AFQMC on cohesion (against r²SCAN) run on AlSiCN in #26 finished: auxiliary-field quantum Monte Carlo correction to the cohesive energy = 0.03 eV atom⁻¹